Simulation summary

r²SCAN+rVV10 run on (001)-oriented polar orthorhombic Hf0.5Zr0.5O2 (space group Pca2_1) between short-circuited tantalum-terminated TaN(111) electrodes, 10 cation layers, ordered alloy, rock-salt TaN pseudomorphic to the film, abrupt, single domain, P = 0 for cubic fluorite, layers numbered from the interface the polarization points away from (remark: not checked against measurements; an electrode reconstructed) finished: DOS at the Fermi level in cation layer 7 = 5e-05 per eV per cation, DOS at the Fermi level in cation layer 8 = 0.00073 per eV per cation, DOS at the Fermi level in cation layer 9 = 0.0082 per eV per cation, DOS at the Fermi level in cation layer 10 = 0.19 per eV per cation
r²SCAN+rVV10 run on parallel-plate capacitor of wurtzite-type Al0.86B0.14N(0001) with both Al(111) plates grounded, 8-cation-layer monodomain film, minority cations ordered in zigzag chains, sharp interfaces, fcc Al electrodes strained to the film lattice, layer index increasing in the direction of the polarization (remark: not checked against measurements; the electrode is strained by up to 5.2%; an electrode reconstructed) finished: DOS at the Fermi level in cation layer 7 = 0.0037 per eV per cation, DOS at the Fermi level in cation layer 8 = 0.028 per eV per cation
r²SCAN+rVV10 run on a shorted capacitor of polar (Pca21) ZrO2 (001) between W(110) electrodes, 8 cation planes thick, bcc W strained to fit the film, abrupt single-domain model, polarization counted from cubic fluorite, with 1/2 O added and 1/2 H added for each outermost cation at its top interface, polarized away from the top interface, planes counted from the interface that the polarization points away from (remark: not checked against measurements) finished: DOS at the Fermi level in cation layer 7 = 0.0077 per eV per cation, DOS at the Fermi level in cation layer 8 = 0.20 per eV per cation
r²SCAN+rVV10 run on (001)-oriented polar orthorhombic Hf0.5Zr0.5O2 (space group Pca2_1) between short-circuited oxygen-terminated IrO2(100) electrodes, 8 cation planes thick, ordered alloy, rutile IrO2 strained to fit the film, abrupt single-domain model, polarization counted from cubic fluorite, with 1/2 O added and 1/2 H added for each outermost cation at its top interface, polarized toward the top interface, planes counted from the interface that the polarization points away from (remark: not checked against measurements) finished: DOS at the Fermi level in cation layer 7 = 0.0015 per eV per cation, DOS at the Fermi level in cation layer 8 = 0.028 per eV per cation
r²SCAN+rVV10 run on parallel-plate capacitor of wurtzite-type Al0.75Y0.25N(0001) with both Mo(110) plates grounded, 8 cation planes thick, ordered alloy with zigzag chains of the rarer cation, bcc Mo strained to fit the film, single domain, planes counted from the interface that the polarization points away from (remark: not checked against measurements; the electrode is strained by up to 5.1%; an interface reacted) finished: DOS at the Fermi level in cation layer 7 = 0.023 per eV per cation, DOS at the Fermi level in cation layer 8 = 0.086 per eV per cation
r²SCAN+rVV10 run on (001)-oriented polar orthorhombic Hf0.5Zr0.5O2 (space group Pca2_1) between short-circuited oxygen-terminated RuO2(100) electrodes, 8 cation planes thick, ordered alloy, rutile RuO2 strained to fit the film, abrupt single-domain model, polarization counted from cubic fluorite, polarized from bottom to top, with one O moved from the film's outermost layer into the electrode at the top interface, one per 79 Å², neutral cell, planes counted from the interface that the polarization points away from (remark: not checked against measurements; the film became distorted at an interface) finished: DOS at the Fermi level in cation layer 7 = 0.0022 per eV per cation, DOS at the Fermi level in cation layer 8 = 0.043 per eV per cation
r²SCAN+rVV10 run on shorted FeCAP made of (001)-oriented Pca21 Hf0.5Zr0.5O2 and Mo(110) electrodes, 8 cation planes thick, ordered alloy, bcc Mo strained to fit the film, abrupt single-domain model, polarization counted from cubic fluorite, with Ti in place of the metal of the electrode's first plane at its top interface, polarized away from the top interface, planes counted from the interface that the polarization points away from (remark: not checked against measurements) finished: DOS at the Fermi level in cation layer 7 = 0.0082 per eV per cation, DOS at the Fermi level in cation layer 8 = 0.15 per eV per cation
r²SCAN+rVV10 run on RuAl(110)/Pca2_1-Hf0.5Zr0.5O2(001)/RuAl(110) heterostructure under short-circuit boundary conditions, 10 cation planes thick, ordered alloy, CsCl-type RuAl strained to fit the film, abrupt single-domain model, polarization counted from cubic fluorite, planes counted from the interface that the polarization points away from (remark: not checked against measurements) finished: DOS at the Fermi level in cation layer 7 = 3.3e-05 per eV per cation, DOS at the Fermi level in cation layer 8 = 0.00042 per eV per cation, DOS at the Fermi level in cation layer 9 = 0.0046 per eV per cation, DOS at the Fermi level in cation layer 10 = 0.092 per eV per cation